## trigonal GeS8Sn3 in No. 164
r2SCAN+rVV10 results
total magnetic moment per atom: 0.00 μ_B/atom

## rhombohedral Sr2N (strontium subnitride) in No. 166
r2SCAN+rVV10 results
total magnetic moment per atom: 0.00 μ_B/atom

## half-Heusler CoNbSb
r2SCAN+rVV10 results
total magnetic moment per atom: 0.33 μ_B/atom

## triclinic BiGaHf2O16PbTi3 in No. 2
r2SCAN+rVV10 results
total magnetic moment per atom: 0.00 μ_B/atom

## hexagonal Gd4NiO13Si3 in No. 173
r2SCAN results
remark: the magnetic order is undecided
total magnetic moment per atom: 0.10 μ_B/atom

## tetragonal Hf3O8Si in No. 121
HSE06 results
total magnetic moment per atom: 0.00 μ_B/atom

## trigonal BO4V in No. 152
r2SCAN results
total magnetic moment per atom: 0.00 μ_B/atom

## tetragonal HfO2 (hafnium oxide) in No. 137
PBE0 results
total magnetic moment per atom: 0.00 μ_B/atom

## La4Au2Bi in I-42d
r2SCAN+rVV10 results
total magnetic moment per atom: 0.00 μ_B/atom

## cubic Al7Ru9 in No. 221
PBEsol results
total magnetic moment per atom: 0.00 μ_B/atom

## Dy15AsO24 in R3
HSEsol results
remark: 4f moments left out
total magnetic moment per atom: 0.00 μ_B/atom

## tetragonal InO4Re in No. 88
r2SCAN results
total magnetic moment per atom: 0.00 μ_B/atom